Within HSE06 hybrid DFT, VSn2S6 in P-3m1 (+1.5% axial strain in the [0001] direction) is found to have a total magnetic moment per atom of 0.1 μB per atom.

Within HSE06 hybrid DFT, cobaltous fluoride (CoF2) in P42/mnm (under biaxial strain of -3.6% in the (001) plane) is found to have a total magnetic moment per atom of 0.0 μB per atom.